Within DFT (PBEsol), HfVPd2Si4 (space group P4/mmm) is found to have a density of states N(E) averaged over approximately EF ± 0.2 eV of 0.539 states/eV per atom.
Within r2SCAN meta-GGA, Sc2Te (space group I4/mmm, no. 139) (-3% biaxial strain parallel to (001)) is found to have a lattice parameter a of 3.987 Å, a c lattice constant of 16.45 Å, a crystallographic density Dx of 5.527 g/cc, a mean distance to the closest neighbouring atom of 2.888 Å, a shortest Sc–X distance (X in the first shell) of 2.819 Å and a maximum distance from Sc to its first-shell neighbors of 3.008 Å.
ordered BaS0.25Se0.75 (space group R-3m, no. 166) was studied in DFT (PBEsol), where its E_form equals -2.09 eV atom⁻¹.
Within DFT (PBEsol), AlGa2ScN4 (space group Cmmm, no. 65) (+2% biaxial strain parallel to (010)) is found to have an average volume per atom of 9.8 Å3/atom.
Within LMBJ, SrGaInS4 (space group P4/nbm) is found to have a computed VBM–CBM gap of 3.42 eV.
Within r2SCAN meta-GGA, LaAlTe2 (space group Pm) (remark: without LO-TO splitting) is found to have a highest Γ-point phonon frequency of 279 cm^-1.
W2S3Te (space group P3m1) (-2% uniaxial strain along [11-20]) was studied in r²SCAN+D3(BJ), where its strain energy Es equals 5.609 meV atom⁻¹ and its stress along the uniaxial loading direction (positive for tension) equals -4.696 GPa.
Mo2ZrC (space group Cmmm, no. 65) was studied in DFT-LDA (remark: doubtful: it includes the strain energy of another functional's geometry), where its E_form equals -0.22 eV atom⁻¹.